Fe2GeO5 (P-1); r²SCAN+U; bulk modulus B_0: 143 GPa
Ag1 Mg1 Pd2 (I4/mmm, #139); GGA-PBEsol; bulk modulus B_0: 133 GPa